Calculated properties

a collision-limit estimate on r2SCAN-D4//PBE0-D3(BJ) gives the gas-phase reaction ZnMe(nPr) → ZnMe + nPr (remark: not checked against measurements) an upper-bound log10 k(p→∞) at 200 °C, with k in s⁻¹ of -10.5, an upper-bound log10 k(p→∞) at 300 °C, with k in s⁻¹ of -5.4 and an upper-bound log10 k(p→∞) at 400 °C, with k in s⁻¹ of -1.8.

one-shot HSE06 on r2SCAN+rVV10 orbitals and geometries predicts that a freestanding (111)-oriented film of R3-phase HfO2 (8 cation layers thick) (bare slab, face polarity assigned from the unrelaxed cut, indices in the 5.1 × 5.1 × 5.1 Å basis) (remark: not checked against measurements; the film left that phase as it relaxed, and what it became depends on the search; the k-mesh can miss a band edge) has an IE (positive polar face) of 4.34 eV, a VBM depth below the vacuum level of the negative polar face of 8.03 eV, an electron affinity of the positive polar surface of 1.71 eV, a depth of the conduction band minimum below the vacuum level of the negative polar face of 5.40 eV and a calculated bandgap (counting any surface states) of 2.63 eV.

B2GP-PLYP-D3(BJ)//ωB97X-D3(BJ) predicts that the gas-phase ion-pair formation e⁻ + RuCpMe(CO) → RuCp(CO)⁺ + CH3⁻ + e⁻ (remark: not checked against measurements) has a 0 K thermochemical threshold energy of 9.01 eV.

DFT-r2SCAN predicts that an O atom (bonded to 1 In, 1 Ga and 1 Zn; to 1 In, 2 Ga and 1 Zn without the defect; 3.63 Å from the defect) at interstitial H (charge +1; as a hydroxyl; nearest metals Zn at 2.5 Å, Ga at 2.5 Å, In at 2.6 Å, Zn at 2.6 Å and In at 2.9 Å) in InGaZnO4 with an amorphous structure (remark: not checked against measurements; a learned potential made the glass; includes a lasting rearrangement of the glass; without the cell's charged background, about 0.2 eV higher per unit of positive charge; with the core hole its sign may differ) has an O 1s binding energy shift in the initial-state approximation, relative to the O mean in the pristine film of -0.47 eV and an O 1s BE shift (initial state only, same atom, defective minus pristine) of -0.22 eV.

r2SCAN-D4//ωB97X-D3(BJ) predicts that gaseous MoMeCl2⁺ (triplet, cation of: dichloro(methyl)molybdenum) (remark: the singlet is spin-contaminated, so the true gap is probably about twice this) has a singlet–triplet electronic energy gap (E_S − E_T) of 0.29 eV.

CCSD(T)//ωB97X-D3(BJ) predicts that gaseous ZrCl4 (name: zirconium tetrachloride) (remark: not checked against measurements) has an ionization energy (adiabatic) of 11.40 eV, a vertical electron affinity (VEA) of 0.96 eV, an adiabatic electron affinity (AEA) of 1.57 eV and a VDE (anion) of 2.19 eV.

r2SCAN+rVV10 predicts that the tetragonal P42/nmc phase of ZrO2 with Gd (12.5% of cation sites) and Ge (6.25% of cation sites), charge-balanced by vacancies on 3.12% of the O sublattice (cell and ions relaxed to zero stress, single Zr26Gd4Ge2O62 SQS cell) has a Q_Bader(Gd), mean of 2.22 e, a Q_Bader(Zr), mean of 2.69 e, a Q_Bader(Ge), mean of 2.49 e and a Q_Bader(O), mean of -1.35 e.

LAK on r2SCAN geometries gives an O atom (bonded to 2 In and 1 Ga; 3.15 Å from the defect) at an O vacancy holding two H (charge +2; as one H on metal and a hydroxyl; the missing O was bonded to 1 In and 2 Ga; nearest metals Ga at 1.6 Å, In at 2.1 Å, Ga at 2.7 Å, Ga at 3.0 Å and In at 3.2 Å) in amorphous indium-gallium oxide (1:1 In:Ga) (remark: such values missed their lab check; a learned potential made the glass; the sign means little, as η is near 1) a C_Q(¹⁷O) of 3.93 MHz.

scalar-relativistic r2SCAN predicts that an isolated system of one neutral fluorine atom and one neutral iridium atom (lowest state found, repulsive part of V(R), classical collision of moving F with stationary Ir, lab-frame projectile energy) (remark: not checked against measurements) has a nuclear stopping cross section per target atom at a projectile energy of 110 eV of 54.1 eV Å², a nuclear stopping cross section per target atom at a projectile energy of 330 eV of 101 eV Å², a nuclear stopping cross section per target atom at a projectile energy of 1099 eV of 180 eV Å² and a nuclear stopping cross section per target atom at a projectile energy of 3297 eV of 268 eV Å².

optB88-vdW//rev-vdW-DF2 predicts that SiClCH3 dissociation into CH3 and SiCl on the Ni-terminated (100) surface of δ-Ni2Si (lattice axes b < a < c) (remark: not checked against measurements) has an energy change of the surface reaction, each species adsorbed on its own of 0.44 eV.

optB88-vdW//rev-vdW-DF2 predicts that the reaction Ir(C2H4)2Cp(g) + 1/2 H2(g) → Ir(s) + CpH(g) + 2 C2H4(g) (remark: this method missed its lab check, putting depositions too far uphill) has a reaction energy without zero-point or thermal corrections of -0.15 eV, a reaction free energy at 200 °C with each gas at 1 bar of -1.41 eV, a reaction free energy at 300 °C with each gas at 1 bar of -1.66 eV and a reaction free energy at 400 °C with each gas at 1 bar of -1.91 eV.

r2SCAN+rVV10 gives the band of the antisymmetric deformation of CH3 bonded to C (mixed with the scissor of CH2 bonded to C and N; antisymmetric deformation of CH3 bonded to N; 8 modes per cell) at the reacting site after the step O-H* + Hf(NEtMe)4 → O-Hf(NEtMe)3* + HNEtMe on α-cristobalite SiO2(101) with 4.9 single silanols per nm² (1.6 nm² cell) (remark: such values missed their lab check in r2SCAN+rVV10; the product may have lower forms) an intensity-weighted harmonic frequency ΣI_iω_i/ΣI_i of 1479 1/cm and an ω_harm (D in place of H) of 1063 1/cm.